DFT results

Formula	Symmetry	System	Theory	Remark	Lowest thermodynamically stable charge state [e]
baddeleyite (O2Zr)	-	S at the O position (S_O), 4e site, 3 Zr + 1 O neighbors, mean distance 2.21 Å	r2SCAN with HSE06 band edges	a further charge may be stable; a charge may not be stable	-2
2H-MoS2	P6_3/mmc, #194	W interstitial (W_i)	HSE06	a lower state may be missing; a charge may not be stable; this method missed its lab check	-2
3C-CSi	F-43m, #216	Zr at the C position (Zr_C)	DD-RSH-CAM	-	0.00
triclinic HfO4Zr	P-1, #2	Fe interstitial (Fe_i), ordered alloy	r2SCAN with HSE06 band edges	a lower state may be missing; a charge may not be stable; the carriers may be the host's own; a further charge may be stable	-2